Simulation summary

[HSE06 hybrid DFT] Li2SrSe2 (space group P-3m1): theoretical E_g = 3.81 eV
[DFT-LDA] ZrTa3C4 (space group I4/mmm): total magnetic moment per atom = 0.00 μB per atom